DFT results

We ran GGA-PBEsol on ZrPd$_{2}$Sn (#194) and found that its formation energy per atom is -0.75 eV/atom.